formula; symmetry; case; functional; remark; result
magnesium mercury tin selenide MgHg₂Sn₂Se₅; #160; -; DFT-r2SCAN; -; volume 24.5 Å³/atom
Pb₃SeTe₂; #71; biaxial ε_∥ = +1%, (001) plane; LC-ωPBE; -; computed E_gap 4.33 eV
ordered Mg₀.₅Zn₀.₅S₀.₅Se₀.₅; #160; under 0.5 GPa pressure; DFT-r2SCAN; -; "softest optical mode frequency at q = 0 (negative if unstable) 41.48 1/cm; mean clamped-ion dielectric constant 4.918; zero-frequency electronic refractive index (directional average) 2.218; n_e − n_o -0.042"
molybdenum diboride; #194; cell parameters taken from CrB₂; WC; -; density of states N(E) averaged over approximately E_F ± 0.4 eV 0.208 states/eV per atom
cesium barium bromide CsBaBr₃; #140; -; DFT-HSE06; -; computed E_gap 5.39 eV
InCdBiBr6; P312; -; DFT-PBEsol; -; "directionally averaged hole effective mass (harmonic mean) 0.619 m_0; polycrystalline shear modulus in the Voigt-Reuss-Hill approximation 5.27 GPa; modulus of elasticity (Hill average) 14.26 GPa; C11 29.19 GPa; C12 17.32 GPa; C13 12.44 GPa"
indium gallium arsenide In₂Ga₅As₇; #119; -; PET-OMAD-S (machine-learned potential); -; "softest optical mode frequency at q = 0 (negative if unstable) 38.18 1/cm; average lattice thermal conductivity at 300 K 13.36 W/m·K; basal-plane (⊥ c) lattice thermal conductivity at T = 300 K 15.67 W/m·K; isotropic average of the lattice thermal conductivity tensor at 300 K in the absence of isotopic disorder 13.45 W/m·K"
Ti-Pt compound TiPt₅; #65; -; HSEsol; -; computed E_gap 0.00 eV
Rb2SnCl4Br2; I4/mmm; -; r2SCAN+rVV10+SOC; doubtful: it includes the strain energy of another functional's geometry; ΔH_f -1.75 eV atom⁻¹
TaNbP2; Pmm2; +0.75% biaxial strain in the (010) plane; PET-OMat-S (machine-learned potential); without LO-TO splitting; highest phonon wavenumber at q = 0 (without LO–TO splitting) 383 1/cm
Au₂ZnSiS₄; #31; biaxial ε_∥ = -3.6%, (001) plane; r2SCAN0; -; computed smallest valence-to-conduction band gap at the same k-point 3.372 eV
barium lutetium oxide Ba₃Lu₄O₉; #148; -; r2SCAN+rVV10; -; ΔH_f -3.56 eV atom⁻¹